Simulation summary

We ran DFT (PBEsol) on a neutral missing Mo atom in Al3Mo2V2 (R-3m) (periodic cell with 28 atoms) and found that its density of states within about 0.4 eV of the Fermi energy is 0.642 states/eV per atom. When B2 FeCo (Pm-3m) is calculated with DFT (PBEsol) (remark: doubtful), the density of states within about 0.4 eV of the Fermi energy is 0.829 states/eV per atom. We ran DFT (LDA) on a neutral missing La atom (next to 3 As and 3 Sb) in La6Sb3As2Te (C2/m) (periodic cell with 36 atoms) and found that its density of states within about 0.4 eV of the Fermi energy is 0.275 states/eV per atom. When Sn3Ge5Si4 (Pm) is calculated with hybrid DFT (HSE06), the density of states within about 0.4 eV of the Fermi energy is 0.022 states/eV per atom, the Hill-averaged shear modulus GH is 48.50 GPa, the Young's modulus E in the Hill approximation is 118.0 GPa, the νH is 0.217 and the calculated Vickers hardness (empirical relation) is 7.324 GPa. When Nb-site Ta in NbHfCS (P-6m2) (1 out of 8) is calculated with HISS, the density of states within about 0.4 eV of the Fermi energy is 0.262 states/eV per atom. We ran DFT (PBEsol) on a neutral In vacancy (next to 1 As, 2 In and 3 Sb) in In3AsSb2 (P1) (36-atom cell) and found that its density of states within about 0.4 eV of the Fermi energy is 0.401 states/eV per atom. When a neutral N vacancy (next to 6 Sc) in YSc2N3 (P-3m1) (24-atom cell) is calculated with DFT (r2SCAN), the density of states within about 0.4 eV of the Fermi energy is 0.128 states/eV per atom. We ran optB88-vdW on Cu3Ir (P63/mmc) and found that its density of states within about 0.4 eV of the Fermi energy is 0.881 states/eV per atom. When Pt substituting for Au (14-fold site) in CaNi4Au8 (C2/m) (1 in 16) is calculated with hybrid DFT (HSE06), the density of states within about 0.4 eV of the Fermi energy is 0.427 states/eV per atom. When Fe5Sc (P6/mmm) is calculated with LDA+U+SOC, the density of states within about 0.4 eV of the Fermi energy is 1.145 states/eV per atom, the maximum site-projected spin moment is 1.727 μ_B and the highest atom-resolved orbital moment mL in absolute value is 0.043 μ_B. We ran DFT (PBEsol) on Au-site Li in AuTi4C2As (P-6m2) (1 out of 4) and found that its density of states within about 0.4 eV of the Fermi energy is 0.652 states/eV per atom. When Te-site I in SnTe2 (Pa-3) (1 out of 16) is calculated with optPBE-vdW (remark: doubtful: the average over energy may be far from the value at the Fermi level itself, and can even change the other way), the density of states within about 0.4 eV of the Fermi energy is 0.266 states/eV per atom. When Fe-site Os (site 2 of 3) in GaFe (R-3m) (1 out of 13) is calculated with hybrid DFT (HSE06), the density of states within about 0.4 eV of the Fermi energy is 0.264 states/eV per atom, the spin polarization near EF is -47.31 %, the total spin moment per cell is 30.92 μ_B and the maximum site-projected spin moment is 2.968 μ_B. When I substituting for S (site 5 of 10) in Ta2NbMo2S10 (P1) (1 in 20) is calculated with rev-vdW-DF2, the density of states within about 0.4 eV of the Fermi energy is 0.397 states/eV per atom. We ran DFT (PBEsol) on a neutral missing Bi atom (12-fold site) in Bi3Ba7O2 (I4/mmm) (periodic cell with 24 atoms) and found that its density of states within about 0.4 eV of the Fermi energy is 0.681 states/eV per atom. We ran DFT (r2SCAN) on a neutral Ga vacancy in Ir2Ga (P2/m) (24-atom cell) and found that its density of states within about 0.4 eV of the Fermi energy is 0.676 states/eV per atom.